Calculations on $\mathrm{Ru_{Si}}$ in chalcopyrite zinc silicon diphosphide (10% Ru substitution) with HSE06 hybrid DFT yield a lattice constant a of 5.398 Å, a lattice constant c of 10.49 Å, a mean distance from the doped site to its 4 nearest neighbours of 2.250 Å and a change in volume per atom of 0.073 %.
With vdW-DF-cx, we obtain for $\mathrm{Cd_{In}}$ (site 1 of 5) in rhombohedral Au4 In5 Sn3 (space group R3m) (20% Cd substitution) a density of states within about 0.4 eV of the Fermi level of 0.352 states/eV per atom.
With PET-MAD-S 1.6 (machine-learned potential), we obtain for orthorhombic As2 In3 P1 (space group Imm2) a formation energy of -0.38 eV per atom.
With DFT (PBEsol), we obtain for tetragonal Mn2 Ta3 W1 (space group P4/mmm) a density of states within about 0.2 eV of the Fermi level of 0.613 states/eV per atom, a shear modulus (Hill average) of 96.92 GPa, a Young's modulus (Hill average) of 258.3 GPa, an elastic constant C11 of 418.8 GPa, an elastic constant C12 of 184.4 GPa and an elastic constant C13 of 165.3 GPa.